O-site N dopant in a-InGaZnO₄ (3 K/ps quench), O site, original bond lengths 1.98 Å (Zn) and 2.15, 2.17, 2.19 Å (In) by HISS (remark: a learned potential made the glass; not checked against measurements, and a related check on crystals missed; a single hole may be bound too weakly; one site in one model) => (0/+1) defect level below the bottom of the conduction band 1.60 eV, (-1/0) defect level below the bottom of the conduction band 1.31 eV, (0/+1) defect level above the top of the valence band 1.96 eV, (-1/0) defect level above the top of the valence band 2.25 eV